Simulation summary

With PBEsol ΔSCF on r2SCAN+rVV10 geometries, we obtain for a surface Hf atom (bonded to 6 O, and to Cl of the adsorbate; 1.8 Å below the adsorbate-free surface's top heavy atom) beside intact adsorbed AlMe2Cl on hydroxylated monoclinic HfO2(-111) surface (2.3 terminal OH/nm², 2.3 bridging OH/nm²) (at a coverage of 0.76/nm²) (remark: its lab check passed, but had no case like this; less sure for a transition metal in a compound) a Hf 4f7/2 relative binding energy (substrate line set to zero) of 0.10 eV.